DFT results

optB88-vdW//PBE0-D3(BJ) run on gas-phase reaction AlH(CH3)I → Al(CH3) + HI (remark: the same calculation in ωB97M-V missed its lab check) finished: reaction enthalpy Δ_rH at T = 298 K = 247.9 kJ/mol
harmonic transition-state theory on RPBE//rev-vdW-DF2 run on surface reaction SiH4* + Br* → SiH3* + HBr* on the Si-terminated (112) surface of tetragonal MoSi2 finished: log10 of the forward rate constant in site⁻¹ s⁻¹ at 200 °C and unit coverages = -4.2, log10 of the forward rate constant in site⁻¹ s⁻¹ at 300 °C and unit coverages = -1.5, log10 of the forward rate constant in site⁻¹ s⁻¹ at 400 °C and unit coverages = 0.4, log10 of the site-normalized backward rate constant in s⁻¹ at unit coverages, 300 °C = 5.0